First-principles data

Task: estimate the RPA@PBEsol//r²SCAN+rVV10 result for SiMe3Cl adsorbed on bare Mo(110) (coverage 0.89 per nm², intact) (remark: not checked against measurements; at best metastable, as a reacted form is lower in r2SCAN+rVV10).
Answer: adsorption energy E_ads (negative = exothermic) -0.51 eV